First-principles data

## BeMgZn2Te4 [P-42m, #111]
DFT-PBEsol results
CBM effective mass: 0.15 mₑ

## PbSnSeS [C2/m, #12]
DFT-r2SCAN results
mean separation ⟨d⟩ between sulfur and its 6 closest neighbors: 2.971 angstrom

## CsRbAg2BrCl3 [Cm]
DFT-HSE06 results
calculated density: 3.844 g/cm3
avg. NN distance rNN: 2.827 angstrom
lattice parameter along the a axis: 15.16 angstrom
unit-cell parameter b: 4.419 angstrom
lattice constant c: 8.003 angstrom
cell angle beta (conventional cell): 91.16 degrees

## AgCuGa2O4 [P-6m2], at 4.5 GPa
r2SCAN-L results
computed band gap: 0.56 eV

## ZrTe2S6 [C2/m]
DFT (LDA) results
remark: doubtful: it includes the strain energy of another functional's geometry
heat of formation: -0.58 eV/atom

## Mo2IrNi [P4/mmm, #123]
DFT-PBEsol results
elastic stiffness coefficient c13: 228.3 GPa
elastic stiffness coefficient c33: 468.1 GPa
elastic stiffness coefficient c44: 188.8 GPa
VRH Poisson's ratio: 0.291
aggregate compressional wave velocity VP: 6.075 km s⁻¹
vt (polycrystal): 3.298 km s⁻¹

## CdGaSn2 [P4/mmm, #123]
PET-MAD-S 1.6 (machine-learned potential) results
average volume per atom: 23.7 Å^3/atom

## MnTaGaC [P-3m1, #164]
DFT-HSE06 results
magnetic moment per atom: 0.78 Bohr magnetons per atom

## CoNiHg2 [P4/mmm, #123]
DFT (LDA) results
remark: not the ground state; doubtful: it relaxed to a cell whose proportions differ from the given one's by over 8%
magnetic moment per atom: 0.00 Bohr magnetons per atom

## NbCrN [P4/nmm]
SOGGA results
average DOS within approximately ±0.2 eV of the Fermi level: 0.370 states/eV per atom

## LuCoIrGe2 [I-4m2, #119]
DFT (LDA) results
remark: doubtful: it includes the strain energy of another functional's geometry
heat of formation: -0.65 eV/atom

## In3BN3P [P3m1, #156]
DFT-PBEsol results
heat of formation: -0.07 eV/atom